DFT results

At the DFT-HSE06 level, PrAgAl₃ in I4mm, No. 107 (-0.75% biaxial strain in the (100) plane) shows a density of states within about 0.2 eV of the Fermi energy of 0.224 states/eV per atom, a spin polarisation near the Fermi level of -3.29 %, a maximum local spin moment of 2.032 μ_B, a ΔE vs. the undeformed cell of 0.034 meV/atom and a mean in-plane stress σ∥ (positive = tensile) of -1.109 GPa.